{"compound": "cerium-substituted P21/c ZrO2 (12.5% of cation sites) with the dopants filling adjacent cation planes in turn, the planes stacked along the polar phase's b axis", "system": "Zr28Ce4O64 periodic cell, no epitaxial constraint, relaxed lattice", "method": "r2SCAN+rVV10", "cell angle beta [degrees]": 98.5, "cell volume per cation [Å³]": 35.84}
{"compound": "HfO2:Ba (3.12 cat%) in the monoclinic P21/c phase with compensating V_O on 1.56% of sites", "system": "zero external stress, random alloy modelled by one Hf31BaO63 SQS", "method": "r2SCAN+rVV10", "cell angle beta [degrees]": 99.0, "cell volume per cation [Å³]": 34.49}
{"compound": "monoclinic (P21/c) Hf0.5Zr0.5O2 with Y on 3.12% of cation sites and H on 1.56% of anion sites", "system": "zero external stress, random alloy modelled by one Zr16Hf15YO63H SQS", "method": "r2SCAN+rVV10", "cell angle beta [degrees]": 99.2, "cell volume per cation [Å³]": 34.81}
{"compound": "monoclinic (P21/c) HfO2 with V on 12.5% of cation sites and N on 6.25% of anion sites", "system": "zero external stress, random alloy modelled by one Hf28V4O60N4 SQS", "method": "r2SCAN+rVV10", "cell angle beta [degrees]": 99.1, "cell volume per cation [Å³]": 33.92}
{"compound": "monoclinic (P21/c) Hf0.5Zr0.5O2 with Ti on 6.25% of the cation sites", "system": "clamped to the polar phase's (001) plane at -2% biaxial strain, in its own lowest orientation, one quasi-random Hf15Zr15Ti2O64 cell", "method": "r2SCAN+rVV10", "cell angle beta [degrees]": 97.9, "cell volume per cation [Å³]": 33.34, "average biaxial film stress σf (compressive negative) [GPa]": -9.4}
{"compound": "monoclinic (P21/c) HfO2 with Ce on 6.25% of the cation sites", "system": "clamped to the polar phase's (001) plane at 0% biaxial strain, in its own lowest orientation, one quasi-random Hf30Ce2O64 cell", "method": "r2SCAN+rVV10", "cell angle beta [degrees]": 98.5, "cell volume per cation [Å³]": 34.51, "average biaxial film stress σf (compressive negative) [GPa]": -0.9}
{"compound": "ZrO2:Zn (6.25 cat%) in the monoclinic P21/c phase with compensating V_O on 3.12% of sites", "system": "zero external stress, random alloy modelled by one Zr30Zn2O62 SQS", "method": "r2SCAN+rVV10", "cell angle beta [degrees]": 99.3, "cell volume per cation [Å³]": 34.98}
{"compound": "Al-Ta co-doped m-HfO2 (P21/c), 3.12 cat% Al and 3.12 cat% Ta", "system": "zero external stress, random alloy modelled by one Hf30AlTaO64 SQS", "method": "r2SCAN+rVV10", "cell angle beta [degrees]": 99.1, "cell volume per cation [Å³]": 34.02}
{"compound": "yttrium and cerium co-doped monoclinic HfO2 (P21/c) on 12.5% and 6.25% of cation sites respectively, with 3.12% of O sites vacant for charge compensation", "system": "zero external stress, random alloy modelled by one Hf26Y4Ce2O62 SQS", "method": "r2SCAN+rVV10", "cell angle beta [degrees]": 98.7, "cell volume per cation [Å³]": 35.60}
{"compound": "monoclinic (P21/c) ZrO2 with Sc on 6.25% of the cation sites and F on 3.12% of the anion sites", "system": "stress-free, one quasi-random Zr30Sc2O62F2 cell", "method": "r2SCAN+rVV10", "cell angle beta [degrees]": 99.3, "cell volume per cation [Å³]": 35.05}
{"compound": "monoclinic (P21/c) ZrO2 with La on 12.5% of the cation sites and compensating vacancies on 3.12% of the O sites, with the dopants filling adjacent cation planes in turn, normal to the polar phase's a axis", "system": "Zr28La4O62 periodic cell, no epitaxial constraint, relaxed lattice", "method": "r2SCAN+rVV10", "cell angle beta [degrees]": 97.6, "cell volume per cation [Å³]": 36.25}
{"compound": "ZrO2:In (6.25 cat%) in the monoclinic P21/c phase with compensating V_O on 1.56% of sites", "system": "in-plane lattice fixed to the polar phase's (001) plane at 0% biaxial strain, most stable orientation of this phase, one Zr30In2O63 special quasirandom structure", "method": "r2SCAN+rVV10", "cell angle beta [degrees]": 98.5, "cell volume per cation [Å³]": 34.93, "average biaxial film stress σf (compressive negative) [GPa]": -0.7}